Calculated properties

Formula & Space group & Case & measured & Method & Remark & Result \\
\hline
CaSi2 & P6/mmm & on the lattice of BaSi2 & - & r2SCAN meta-GGA & doubtful & mean carrier speed at the Fermi energy 7.682 10⁵ m/s \\
WAs & #186 & - & - & SCAN & doubtful & mean carrier speed at the Fermi energy 3.556 10⁵ m/s \\
CeSb & Fm-3m & -2% biaxial strain in the (001) plane & unstrained CeSb (NaCl structure, Fm-3m): ordered moment 2.06 μB (for Ce) & DFT-LDA & - & mean carrier speed at the Fermi energy 0.508 10⁵ m/s; maximum spin magnetic moment on a single atom 1.073 μB \\
half-Heusler CePtBi & - & - & - & DFT (PBEsol) & - & mean carrier speed at the Fermi energy 0.567 10⁵ m/s; maximum spin magnetic moment on a single atom 0.806 μB \\
L12 Ag3In & - & - & - & PBE+D3(BJ) & - & mean carrier speed at the Fermi energy 12.24 10⁵ m/s \\
ordered Ti0.5Zr0.5Ge & #65 & at 5 gigapascals & - & DFT (PBE) & doubtful & mean carrier speed at the Fermi energy 3.419 10⁵ m/s \\
HfSiGe2 & #160 & - & - & DFT (PBE) & - & mean carrier speed at the Fermi energy 2.046 10⁵ m/s \\
CoS (cobalt(II) sulfide) & #194 & at 2 gigapascals & - & DFT (PBE) & doubtful & mean carrier speed at the Fermi energy 2.960 10⁵ m/s \\
body-centered cubic silver & - & - & - & LDA (VWN) & - & mean carrier speed at the Fermi energy 13.77 10⁵ m/s \\
TbCdAs & #187 & - & - & DFT (PBEsol) & - & mean carrier speed at the Fermi energy 0.612 10⁵ m/s; spin polarization P close to the Fermi level -90.60 %; maximum spin magnetic moment on a single atom 5.652 μB \\
Os (osmium) & #194 & - & melting point 3327 K (hcp) & r2SCAN meta-GGA & - & mean carrier speed at the Fermi energy 8.152 10⁵ m/s; temperature of fusion (T_fus) 3126 K \\
Bi & P4/nmm & at 2 GPa & - & DFT (PBEsol) & doubtful & mean carrier speed at the Fermi energy 13.68 10⁵ m/s \\